Formula  Case  Theory  Remark  Result
Pt interstitial in a-W$_2$N  relaxed from the largest voids, mean over sites  r²SCAN  this method missed its lab check; a learned potential made the glass; some hops end in hardly any well; single hops understate the barrier to diffusion  minimum single-hop barrier 2.32 eV; saddle-point energy of the lowest-barrier hop relative to bulk Pt 2.39 eV
Ru interstitial in a-NbN  relaxed from the largest voids, mean over sites  r²SCAN  this method missed its lab check; a learned potential made the glass; the glass settled further at some sites; single hops understate the barrier to diffusion  minimum single-hop barrier 1.89 eV; saddle-point energy of the lowest-barrier hop relative to bulk Ru 2.38 eV
an extra Rh atom in amorphous Ti37Al27C36  relaxed from the largest voids, mean over sites  PBEsol on r²SCAN geometries  the same calculation in r2SCAN missed its lab check; a learned potential made the glass; other atoms move most in some hops; some hops don't start from their lowest state; single hops understate the barrier to diffusion  minimum single-hop barrier 0.78 eV; saddle-point energy of the lowest-barrier hop relative to bulk Rh -0.66 eV
Ti interstitial in a-WSi$_2$  relaxed from the largest voids, mean over sites  PBEsol on r²SCAN geometries  the same calculation in r2SCAN missed its lab check; a learned potential made the glass; single hops understate the barrier to diffusion  minimum single-hop barrier 1.37 eV; saddle-point energy of the lowest-barrier hop relative to bulk Ti 0.04 eV
an extra Au atom in amorphous W2C  relaxed from the largest voids, mean over sites  RPBE on r²SCAN geometries  the same calculation in r2SCAN missed its lab check; a learned potential made the glass; the glass settled further at some sites; single hops understate the barrier to diffusion  minimum single-hop barrier 1.99 eV; saddle-point energy of the lowest-barrier hop relative to bulk Au 4.15 eV
P interstitial in a-W$_2$N  relaxed from the largest voids, mean over sites  PBEsol on r²SCAN geometries  the same calculation in r2SCAN missed its lab check; a learned potential made the glass; some hops end in hardly any well; the glass settled further at some sites; single hops understate the barrier to diffusion  minimum single-hop barrier 1.87 eV; saddle-point energy of the lowest-barrier hop relative to bulk P 0.83 eV
an extra Au atom in amorphous Ru37Ta37N26  relaxed from the largest voids, mean over sites  PBEsol on r²SCAN geometries  the same calculation in r2SCAN missed its lab check; a learned potential made the glass; single hops understate the barrier to diffusion  minimum single-hop barrier 1.52 eV; saddle-point energy of the lowest-barrier hop relative to bulk Au 2.76 eV
Pt interstitial in a-Ta$_{50}$Si$_{20}$N$_{30}$  relaxed from the largest voids, mean over sites  RPBE on r²SCAN geometries  the same calculation in r2SCAN missed its lab check; a learned potential made the glass; the glass settled further at some sites; single hops understate the barrier to diffusion  minimum single-hop barrier 1.31 eV; saddle-point energy of the lowest-barrier hop relative to bulk Pt 0.86 eV
Pt interstitial in a-Pd$_{78}$Cu$_6$Si$_{16}$  relaxed from the largest voids, mean over sites  RPBE on r²SCAN geometries  the same calculation in r2SCAN missed its lab check; a learned potential made the glass; other atoms move most in some hops; single hops understate the barrier to diffusion  minimum single-hop barrier 0.71 eV
Li interstitial in a-Ti$_{42}$C$_{17}$N$_{41}$  relaxed from the largest voids, mean over sites  r²SCAN  this method missed its lab check; a learned potential made the glass; other atoms move most in some hops; single hops understate the barrier to diffusion  minimum single-hop barrier 0.62 eV; saddle-point energy of the lowest-barrier hop relative to bulk Li -0.51 eV
Rh interstitial in a-Ta$_{50}$Si$_{20}$N$_{30}$  relaxed from the largest voids, mean over sites  r²SCAN  this method missed its lab check; a learned potential made the glass; the glass settled further at some sites; single hops understate the barrier to diffusion  minimum single-hop barrier 1.33 eV; saddle-point energy of the lowest-barrier hop relative to bulk Rh 0.56 eV
an extra Hf atom in amorphous TiN  relaxed from the largest voids, mean over sites  PBEsol on r²SCAN geometries  the same calculation in r2SCAN missed its lab check; a learned potential made the glass; the glass settled further at some sites; single hops understate the barrier to diffusion  minimum single-hop barrier 1.86 eV; saddle-point energy of the lowest-barrier hop relative to bulk Hf 0.63 eV
Ru interstitial in a-WN  relaxed from the largest voids, mean over sites  r²SCAN  this method missed its lab check; a learned potential made the glass; single hops understate the barrier to diffusion  minimum single-hop barrier 1.58 eV; saddle-point energy of the lowest-barrier hop relative to bulk Ru 2.38 eV
Ga interstitial in a-Ta$_4$N$_5$  relaxed from the largest voids, mean over sites  PBEsol on r²SCAN geometries  the same calculation in r2SCAN missed its lab check; a learned potential made the glass; the glass settled further at some sites; some hops end in hardly any well; other atoms move most in some hops; some hops don't start from their lowest state; single hops understate the barrier to diffusion  minimum single-hop barrier 1.08 eV; saddle-point energy of the lowest-barrier hop relative to bulk Ga 1.95 eV
Mo interstitial in a-Ta$_{75}$Si$_{25}$  relaxed from the largest voids, mean over sites  PBEsol on r²SCAN geometries  the same calculation in r2SCAN missed its lab check; a learned potential made the glass; single hops understate the barrier to diffusion  minimum single-hop barrier 1.26 eV; saddle-point energy of the lowest-barrier hop relative to bulk Mo 2.37 eV
Y interstitial in a-Ta$_2$N  relaxed from the largest voids, mean over sites  RPBE on r²SCAN geometries  the same calculation in r2SCAN missed its lab check; a learned potential made the glass; other atoms move most in some hops; some hops don't start from their lowest state; the glass settled further at some sites; single hops understate the barrier to diffusion  minimum single-hop barrier 2.39 eV; saddle-point energy of the lowest-barrier hop relative to bulk Y 2.66 eV
Al interstitial in a-Ta$_2$N  relaxed from the largest voids, mean over sites  RPBE on r²SCAN geometries  the same calculation in r2SCAN missed its lab check; a learned potential made the glass; a lower path may be missing; other atoms move most in some hops; the glass settled further at some sites; single hops understate the barrier to diffusion  minimum single-hop barrier 1.80 eV; saddle-point energy of the lowest-barrier hop relative to bulk Al 1.90 eV
In interstitial in a-WN  relaxed from the largest voids, mean over sites  PBEsol on r²SCAN geometries  the same calculation in r2SCAN missed its lab check; a learned potential made the glass; the glass settled further at some sites; other atoms move most in some hops; single hops understate the barrier to diffusion  minimum single-hop barrier 2.14 eV; saddle-point energy of the lowest-barrier hop relative to bulk In 3.72 eV
an extra Ir atom in amorphous TaC  relaxed from the largest voids, mean over sites  RPBE on r²SCAN geometries  the same calculation in r2SCAN missed its lab check; a learned potential made the glass; the glass settled further at some sites; other atoms move most in some hops; single hops understate the barrier to diffusion  minimum single-hop barrier 1.90 eV; saddle-point energy of the lowest-barrier hop relative to bulk Ir 1.22 eV
Ru interstitial in a-TaC  relaxed from the largest voids, mean over sites  PBEsol on r²SCAN geometries  the same calculation in r2SCAN missed its lab check; a learned potential made the glass; the glass settled further at some sites; other atoms move most in some hops; single hops understate the barrier to diffusion  minimum single-hop barrier 1.32 eV; saddle-point energy of the lowest-barrier hop relative to bulk Ru 0.80 eV
Ag interstitial in a-TiSi  relaxed from the largest voids, mean over sites  RPBE on r²SCAN geometries  the same calculation in r2SCAN missed its lab check; a learned potential made the glass; other atoms move most in some hops; single hops understate the barrier to diffusion  minimum single-hop barrier 0.90 eV; saddle-point energy of the lowest-barrier hop relative to bulk Ag 2.09 eV
Au interstitial in a-Ta$_{50}$N$_{32}$O$_{18}$  relaxed from the largest voids, mean over sites  RPBE on r²SCAN geometries  the same calculation in r2SCAN missed its lab check; a learned potential made the glass; single hops understate the barrier to diffusion  minimum single-hop barrier 2.47 eV; saddle-point energy of the lowest-barrier hop relative to bulk Au 3.66 eV
Be interstitial in a-WN  relaxed from the largest voids, mean over sites  RPBE on r²SCAN geometries  the same calculation in r2SCAN missed its lab check; a learned potential made the glass; the glass settled further at some sites; single hops understate the barrier to diffusion  minimum single-hop barrier 0.81 eV; saddle-point energy of the lowest-barrier hop relative to bulk Be 0.24 eV
Ag interstitial in a-Cu$_{50}$Ta$_{50}$  relaxed from the largest voids, mean over sites  PBEsol on r²SCAN geometries  the same calculation in r2SCAN missed its lab check; a learned potential made the glass; single hops understate the barrier to diffusion  minimum single-hop barrier 1.27 eV